First-principles data

PBE0-D3(BJ)//ωB97X-D3(BJ) predicts that the gas-phase dissociative electron attachment e⁻ + YH(NHMe)2 → YH(NHMe) + NHMe⁻ (remark: not checked against measurements) has a thermochemical threshold at 0 K of 3.49 eV.
r2SCAN+rVV10 gives the reaction MoO2Cl2 → MoO2Cl* + Cl* at a full inhibitor layer of 1,2,4-triazole (bound by triazole → C2H3N3*; 2.6 per nm²) on bare molybdenum(110) (1.54 nm² cell) (remark: not checked against measurements) a transition-state energy relative to the separated reactants of -1.47 eV, a reaction barrier from the adsorbed state of 1.35 eV and a ΔE_rxn (separated reactants → adsorbed products) of -2.97 eV.
HSE06 on r2SCAN geometries predicts that an In atom (bonded to 5 O and 1 H; to 6 O without the defect; 2.06 Å from the defect) (the lower in coupling of 2 such) at an O vacancy holding two H (charge 0; as two H on metals; the missing O was bonded to 3 In and 1 Ga; nearest metals Ga at 1.7 Å, In at 2.1 Å, In at 2.3 Å, In at 2.6 Å and Zn at 3.4 Å) in amorphous InGaZnO4 (remark: such values missed their lab check, which had only other elements; a learned potential made the glass) has a C_Q (e²qQ/h) of ¹¹⁵In of 90 MHz.
TASK predicts that an N vacancy near the interface of Si3N4 on the polar faces of GaN (3.7 Å into the amorphous Si3N4 from interface 1, the Ga face, (0001), of GaN against Si3N4, at a site bonded to 3 Si) (remark: one site in one model; the defect moves or rebonds away from this site; includes a wider rearrangement of the stack; not converged with the cell's size; the same calculation in HSE06 missed its lab check) has a U_eff (q = 0) of -0.36 eV.
HISS gives O-vacancy defect near the interface of an amorphous ZrO2 film on amorphous Al2O3 (5.2 Å into the amorphous Al2O3 from interface 2, at a site bonded to 3 Al, Fermi level at the VBM of amorphous ZrO2, against O2 molecules) (remark: one site in one model; a lower structure may be missing; not checked against measurements) an E_form(q = +2) of -2.31 eV.
RPBE//rev-vdW-DF2 predicts that the reaction cyclo[CH(O)CHCHCHCH]* → (Cp)* + O* on Rh(211) has a reaction barrier measured from the adsorbed reactant of 0.79 eV.
rev-vdW-DF2 predicts that an ordered monolayer of the phosphonic acid C6H6F9O3P (R-PO(OH)2 → RPO3H* + ½ H2, R = 1H,1H,2H,2H-perfluorohexyl) on bare W(110) (2.36 molecules per nm², 1 per cell) (remark: not checked against measurements) has a reaction energy per molecule relative to the uncoated surface and gas-phase molecules (negative = favorable) of -2.81 eV, a reaction energy per unit area relative to the uncoated surface and gas-phase molecules (negative = favorable) of -6.6 eV/nm² and a work function of the bare surface of 5.06 eV.
PBE0-D3(BJ) predicts that the gas-phase reaction Sc(SiH3)3 → Sc(SiH3)2 + SiH3 has a r(Sc-Si), leaving ligand, reactant geometry of 2.722 Å, a sum of Wiberg-Mayer bond orders to the leaving ligand of 0.83, a relaxed bond force constant k_relaxed for the bond that dissociates of 94 N/m, a Q_Bader(L), L = leaving ligand, reactant geometry of -0.56 e and a bond snapping energy (electronic, unrelaxed fragments) of 221 kJ/mol.
DFT-PBEsol gives Ta,N-codoped monoclinic ZrO2 (P21/c) with Ta on 3.12% of cation sites and N on 1.56% of anion sites (stress-free, one quasi-random Zr31TaO63N cell) (remark: not checked against measurements) a smallest pseudocubic lattice constant of 5.124 Å, a pseudocubic lattice parameter b_pc, with a_pc ≤ b_pc ≤ c_pc of 5.203 Å and a maximum pseudocubic lattice parameter of 5.297 Å.
r2SCAN+rVV10 gives isolated Li atom on substrate-free 1T-ZrS2 single layer with a cross-layer S vacancy pair on nearest-neighbour top and bottom sites (remark: not checked against measurements; the empty opening is metastable; assumes that the spin changes freely) an activation energy for penetration of the sheet from the site where it lands of 1.79 eV.
ωB97M-V/SMD//B3LYP-D4 predicts that Si–N bond cleavage by aqueous H2F3⁻ in the silicon nitride cluster model Si(NH2)3-NHSiH3 (3 further explicit waters, etchant at 1 mol/L, associative path) (remark: this method missed its lab check) has a Gibbs free energy of the product complex relative to the separated reactants at 25 °C of -74.4 kJ/mol.
RPBE + transition-state theory with r2SCAN vibrations gives an Al vacancy (V_Al) in cubic ruthenium aluminide in Pm-3m (remark: the same calculation in r2SCAN missed its lab check on diffusion in compounds; its lowest form is Ru vacancy plus Ru on Al's site; uses lower magnetic states in which it wasn't relaxed) a log10 of the defect diffusion coefficient in cm²/s at 300 °C of -23.9.
HSE06 + transition-state theory with a kT/h prefactor predicts that a Si dangling bond (backed by two Si and one O) near the interface of SiO2 on Si(001) (1.2 Å into the Si from interface 1, total charge 0, reaction: Si• + HF → Si-F + H) (remark: one path at one site in one model; the released atom ends up bonded, not free; not checked against measurements) has a decadic logarithm of the forward rate constant in 1/s, corrected for zero-point energy, at 125 °C of 4.1, a decadic logarithm of the forward rate constant in 1/s, corrected for zero-point energy, at 400 °C of 7.9, a decadic logarithm of the ZPVE-corrected rate constant of the reverse reaction in s⁻¹ at 125 °C of -9.4 and a decadic logarithm of the ZPVE-corrected rate constant of the reverse reaction in s⁻¹ at 400 °C of -0.1.
rev-vdW-DF2 gives the reaction Ti(N(CH3)2)3Cp(g) + 4 Al(CH3)3(g) + 9/2 H2(g) → Al3Ti(s) + AlCp(g) + 3 CH3NCH2(g) + 12 CH4(g) (remark: this method missed its lab check, putting depositions too far uphill) an electronic energy change of the reaction, ΔE of -2.97 eV, a Gibbs free energy of reaction at 200 °C and 1 bar partial pressure of each gas of -5.71 eV, a Gibbs free energy of reaction at 300 °C and 1 bar partial pressure of each gas of -6.37 eV and a Gibbs free energy of reaction at 400 °C and 1 bar partial pressure of each gas of -6.99 eV.
r2SCAN+rVV10//rev-vdW-DF2 gives SiH4 adsorbed on a NiSi(111) surface terminated by nickel and silicon and already carrying 1.3 cyclopentadienyl ligands per square nanometer (1.54 nm² cell) (remark: the same calculation in rev-vdW-DF2 missed its lab check on clean surfaces; an adsorbed state may be short-lived; the clean surface's cell may differ in width) an adsorption energy difference from the bare surface (positive if weaker) of 0.03 eV.
scalar-relativistic r2SCAN gives the isolated neutral Na–Hg diatomic system (lowest electronic state found, classical scattering by the repulsive part of the potential, Hg striking Na at rest, by laboratory energy) (remark: not checked against measurements) a nuclear stopping cross-section S_n(E) at E = 973 eV of 703 eV Å², a nuclear stopping cross-section S_n(E) at E = 2918 eV of 1250 eV Å², a nuclear stopping cross-section S_n(E) at E = 9725 eV of 2140 eV Å² and a nuclear stopping cross-section S_n(E) at E = 29176 eV of 3190 eV Å².
HSE06-D3//r2SCAN+rVV10 gives Zr(NMe2)4 adsorbed on Si(100)-(2×1), with one F on each dimer atom (coverage 0.85 per nm², intact) (remark: not checked against measurements; at best metastable, as a reacted form is lower in r2SCAN+rVV10) an adsorption energy, defined as E(adsorbate/surface) − E(surface) − E(free adsorbate) of -1.44 eV.
DFT (r2SCAN) predicts that HfO2 (polar orthorhombic, No. 29) doped with Ca and Nb on 3.12% and 6.25% of the cation sites respectively (stress-free, one quasi-random Hf29Nb2CaO64 cell, single domain, axis 1 the long one and 3 along the polarization as counted from fluorite) (remark: not checked against measurements) has an elastic modulus C44 of 93 GPa, an elastic modulus C55 of 89 GPa and an elastic modulus C66 of 132 GPa.
rev-vdW-DF2 gives the reaction Ru(dmpd)* + O* → Ru* + CH3C(CH2)CHC(CH2)(CH3)O* on Ru(10-15) (dmpd: 2,4-dimethylpentadienyl) (remark: a much lower path may exist; an earlier saddle may be higher) a transition-state Ru–C bond length for the bond being broken of 2.80 Å, a r(C···O) of the newly forming bond in the transition structure of 1.86 Å, a magnitude of the imaginary frequency at the transition state in the rigid-slab approximation of 383 1/cm, a net Bader charge of the adsorbate at the transition state of -0.99 e and a ZPE correction to the forward barrier of -0.03 eV.
DFT (r2SCAN) gives an interstitial H atom near the interface of Al0.5Ga0.5N strained in-plane to GaN(0001) (5.3 Å into the GaN from interface 1, the Ga face, (0001), of GaN against Al0.5Ga0.5N, bonded to 1 N at charge +1, bonded to 3 Ga at charge -1) (remark: one site in one model; a metastable level in HSE06; the same calculation in HSE06 missed its lab check) a defect transition level (0/-1) above E_V of GaN of 1.49 eV.
HSE06 ΔSCF on r2SCAN+rVV10 geometries gives an O atom (in C11H20O2; bonded to C, and to Si of the surface; accepting an H bond from O) of reacted 2,2,6,6-tetramethyl-3,5-heptanedione (enol) (turned into C12H23O2 (with CH3 from the slab, on Si)) on CH3-terminated amorphous SiO2 (4.1 Si-CH3 nm⁻²) (coverage 0.34 per nm²) (remark: not checked against measurements; one small patch, and a learned potential made the glass; other products may be lower) a core-level O 1s binding-energy shift (relative to O bonded to C in gaseous Hthd) of 0.16 eV.
DFT (r2SCAN) predicts that the W_Cu–F_Cu defect pair in cubic copper in Fm-3m (108-site supercell, 4.59 Å apart, on lattice sites 4.37 Å apart, sharing no host neighbours) (remark: this method missed its lab check on indium's pairs in Cu and Ag) has an E_b (positive if bound) of 0.072 eV.
HSE06 + Boltzmann transport with a constant mean free path gives hexagonal Sn4Rh6B in P63/mmc (r2SCAN structure) (remark: not checked against measurements) a [ρ(B) − ρ(0)]/ρ(0) (orbital, B ⊥ J, mean of three axes, Bλ = 100 T nm) of 1.1 %, a [ρ(B) − ρ(0)]/ρ(0) (orbital, B ⊥ J, mean of three axes, Bλ = 1000 T nm) of 43 %, an orbital Δρ/ρ (B ∥ I, three-axis average, Bℓ = 100 T nm) of 0.43 % and an orbital Δρ/ρ (B ∥ I, three-axis average, Bℓ = 1000 T nm) of 14 %.
transition-state theory on optB88-vdW//r2SCAN+rVV10 gives bis(ethylcyclopentadienyl)ruthenium adsorbed on a full inhibitor layer of acetylacetone (enol) (bound by Hacac + OH* → C5H7O2* + H2O; 3.3 per nm²) on amorphous HfO2 with 6.7 OH per nm² (1.19 nm² cell) (remark: not checked against measurements; crowded by its periodic images; one patch of a glass that a learned potential made; with estimated vibrations) an Arrhenius desorption activation energy of the intact molecule at 250 °C of 0.94 eV, a log10 of the rate coefficient for molecular desorption in s⁻¹ at 150 °C of 7.0, a log10 of the rate coefficient for molecular desorption in s⁻¹ at 250 °C of 9.2 and a log10 of the rate coefficient for molecular desorption in s⁻¹ at 350 °C of 10.6.